{"compound": "NaSc₂ZrO₂N₂", "space_group": "R3̄m", "method": "r2SCAN+rVV10", "K_0 [GPa]": 158}
{"compound": "Pd4Ag3Zn", "space_group": "R-3m", "method": "GGA-PBEsol", "K_0 [GPa]": 158}
{"compound": "Be₂GeSiN₄", "space_group": "Pc", "method": "r²SCAN", "K_0 [GPa]": 222}
{"compound": "Sr₂WO₅", "space_group": "P2₁2₁2₁", "method": "r2SCAN+U", "K_0 [GPa]": 94}